Simulation summary

GaB<sub>2</sub>N<sub>2</sub>P (space group I-4m2), +3.6% biaxial strain in the (001) plane by r2SCAN (remark: doubtful) → effective mass of electrons 0.42 mₑ
H<sub>2</sub>CdO<sub>2</sub> (space group P-3m1), -2.4% biaxial strain in the (0001) plane by r²SCAN+D3(BJ) → effective mass of electrons 0.34 mₑ
cubic zinc sulfide, +3% biaxial strain in the (001) plane by TPSS → effective mass of electrons 0.17 mₑ [lab value: unstrained ZnS (cubic, F-43m): electron mass = 0.34 m_e]
half-Heusler ScNiSb (space group F-43m), at 2.5 GPa by PBEsol (remark: doubtful: the gap is so narrow that the bands may be inverted) → effective mass of electrons 0.79 mₑ